Crystal; Symmetry; System; Method; Result
VMn₂; I4/mmm, No. 139; -; LDA+SOC; DOS within ~0.2 eV of EF 1.222 states/eV per atom
In₂Al₅As₄Sb₃; R3m, No. 160; ε = +1.5% along [0001], all other strain components zero; DFT-HSE06; calculated band-gap energy 0.23 eV